## Hg2ZnSb2 (P3m1), +1% biaxial strain in the (0001) plane, other dimensions held
HSE results
density of states within about 0.2 eV of the Fermi level: 0.325 states/eV per atom

## TiSiGe (Amm2), +1.5% biaxial strain in the (010) plane, other dimensions held
HSE results
density of states within about 0.2 eV of the Fermi level: 0.178 states/eV per atom

## Ba2PdHg3Ga4 (P-4m2), on the lattice of Ba2PdAu3Ga4
HSE12s results
density of states within about 0.2 eV of the Fermi level: 0.325 states/eV per atom

## WFe2AuN (P4/mmm)
GGA-PBEsol results
remark: not the ground state
density of states within about 0.2 eV of the Fermi level: 0.936 states/eV per atom
spin polarisation near the Fermi level: -37.87 %
largest spin moment on one atom: 2.318 μB
orbital moment of the most magnetic element: 0.099 μB

## SmCuGe (P4/nmm)
r²SCAN results
remark: not the ground state
density of states within about 0.2 eV of the Fermi level: 1.684 states/eV per atom
spin polarisation near the Fermi level: 75.58 %
largest spin moment on one atom: 5.313 μB

## CaCoRuGe2 (I-4m2), +1.6% uniaxial strain along [001]
GGA-PBEsol results
density of states within about 0.2 eV of the Fermi level: 0.621 states/eV per atom
energy relative to the unstrained cell: 1.476 meV/atom
uniaxial stress, positive in tension: 1.810 GPa

## VAl4 (I4/m)
BLYP results
density of states within about 0.2 eV of the Fermi level: 0.586 states/eV per atom

## TiNi2Al (Fm-3m), -0.8% biaxial strain in the (001) plane
r²SCAN results
density of states within about 0.2 eV of the Fermi level: 0.809 states/eV per atom
mean Fermi velocity: 3.143 10⁵ m/s
energy relative to the unstrained cell: 1.208 meV/atom
mean in-plane stress, positive in tension: -1.602 GPa

## BiP (C2/m), at 0.5 GPa
HSE results
density of states within about 0.2 eV of the Fermi level: 0.214 states/eV per atom
mean Fermi velocity: 12.62 10⁵ m/s

## ScRhIn5 (P4/mmm), +1% uniaxial strain along [100], other dimensions held
r²SCAN results
density of states within about 0.2 eV of the Fermi level: 0.306 states/eV per atom
energy relative to the unstrained cell: 0.908 meV/atom
uniaxial stress, positive in tension: 1.400 GPa

## Y3Pt2Au3 (P-62m)
r²SCAN results
density of states within about 0.2 eV of the Fermi level: 0.616 states/eV per atom

## Ba3Cu2O5 (Immm)
GGA-PBEsol results
density of states within about 0.2 eV of the Fermi level: 0.211 states/eV per atom

## HfZrCoSi2 (I-4m2)
BEEF-vdW results
density of states within about 0.2 eV of the Fermi level: 0.702 states/eV per atom
spin polarisation near the Fermi level: 32.55 %
largest spin moment on one atom: 0.991 μB
magnetocrystalline anisotropy (positive for an easy axis): 0.059 meV/atom
magnetocrystalline anisotropy per volume (positive for an easy axis): 0.564 MJ/m³
orbital moment of the most magnetic element: 0.048 μB

## NbPt3 (I4/mmm), +1.2% biaxial strain in the (001) plane
DFT-LDA results
remark: doubtful: the average over energy may be far from the value at the Fermi level itself, and can even change the other way
density of states within about 0.2 eV of the Fermi level: 0.516 states/eV per atom

## TaCoAg (Cmcm)
GGA-PBEsol results
density of states within about 0.2 eV of the Fermi level: 0.647 states/eV per atom

## CaScAl6 (P4/mmm), +3% biaxial strain in the (001) plane, other dimensions held
r²SCAN results
density of states within about 0.2 eV of the Fermi level: 0.344 states/eV per atom
energy relative to the unstrained cell: 18.61 meV/atom
mean in-plane stress, positive in tension: 5.096 GPa